{"formula": "tetragonal TlCuS", "sg": "P4/nmm, no. 129", "xc": "r²SCAN+rVV10", "compression modulus [GPa]": 37}
{"formula": "cubic Lu3MgCu4Sn4", "sg": "P-43m, no. 215", "xc": "r2SCAN", "compression modulus [GPa]": 84}